Calculated properties

- system of composition (HF)₃(HBr)(CH₃SH): counterpoise-corrected MP2/CBS with CCSD(T) correction for pairs and strains binding per molecule 23.0 kJ/mol